Calculated properties

r²SCAN predicts that IrTiSr2O6 [Fm-3m] has a states at the Fermi level per eV per atom of its element (Sr 4d) of 0.035, a states at the Fermi level per eV per atom of its element (Ti 3d) of 0.046, a states at the Fermi level per eV per atom of its element (Ir 5d) of 1.49 and a states at the Fermi level per eV per atom of its element (O 2p) of 0.18.
r²SCAN predicts that Zn2Ag5Sr5 [C2/m] has a states at the Fermi level per eV per atom of its element (Sr 4d) of 0.68, a states at the Fermi level per eV per atom of its element (Ag 4d) of 0.028 and a states at the Fermi level per eV per atom of its element (Zn 3d) of 0.005.
r²SCAN predicts that RuCo2Mn [P4/mmm] has a states at the Fermi level per eV per atom of its element (Mn 3d) of 0.18, a states at the Fermi level per eV per atom of its element (Co 3d) of 0.63 and a states at the Fermi level per eV per atom of its element (Ru 4d) of 0.85.
r²SCAN gives Zn3Rh4Ti2 [P-3m1] a states at the Fermi level per eV per atom of its element (Ti 3d) of 0.57, a states at the Fermi level per eV per atom of its element (Rh 4d) of 0.39 and a states at the Fermi level per eV per atom of its element (Zn 3d) of 0.009.
r²SCAN predicts that Ba3AgGa [C2/m] has a states at the Fermi level per eV per atom of its element (Ba 5d) of 0.93, a states at the Fermi level per eV per atom of its element (Ag 4d) of 0.017, a states at the Fermi level per eV per atom of its element (Ga 4s) of 0.039 and a states at the Fermi level per eV per atom of its element (Ga 4p) of 0.41.
r²SCAN predicts that B11 TiAg [P4/nmm] has a states at the Fermi level per eV per atom of its element (Ti 3d) of 0.37 and a states at the Fermi level per eV per atom of its element (Ag 4d) of 0.026.
r²SCAN gives Ag3BS4 [Pmn21] a states at the Fermi level per eV per atom of its element (Ag 4d) of 0.43, a states at the Fermi level per eV per atom of its element (B 2p) of 0.034 and a states at the Fermi level per eV per atom of its element (S 3p) of 1.00.
r²SCAN predicts that In3Ca7N2 [Cmmm] has a states at the Fermi level per eV per atom of its element (Ca 3d) of 0.29, a states at the Fermi level per eV per atom of its element (In 5s) of 0.022, a states at the Fermi level per eV per atom of its element (In 5p) of 0.97 and a states at the Fermi level per eV per atom of its element (N 2p) of 0.091.
r²SCAN predicts that Ga2Zn2AgCa [P-3m1] has a states at the Fermi level per eV per atom of its element (Ca 3d) of 0.46, a states at the Fermi level per eV per atom of its element (Ag 4d) of 0.057, a states at the Fermi level per eV per atom of its element (Zn 3d) of 0.012, a states at the Fermi level per eV per atom of its element (Ga 4s) of 0.032 and a states at the Fermi level per eV per atom of its element (Ga 4p) of 0.48.
r²SCAN predicts that YMg2Rh4Sn [R-3m] has a states at the Fermi level per eV per atom of its element (Y 4d) of 0.21, a states at the Fermi level per eV per atom of its element (Rh 4d) of 0.24, a states at the Fermi level per eV per atom of its element (Sn 5s) of 0.020 and a states at the Fermi level per eV per atom of its element (Sn 5p) of 0.28.
r²SCAN gives Cu2Pd3Sc2 [C2/m] a states at the Fermi level per eV per atom of its element (Sc 3d) of 0.71, a states at the Fermi level per eV per atom of its element (Pd 4d) of 0.14 and a states at the Fermi level per eV per atom of its element (Cu 3d) of 0.079.
r²SCAN gives Pd7SrBa12 [R-3] a states at the Fermi level per eV per atom of its element (Ba 5d) of 0.44, a states at the Fermi level per eV per atom of its element (Sr 4d) of 0.20 and a states at the Fermi level per eV per atom of its element (Pd 4d) of 0.022.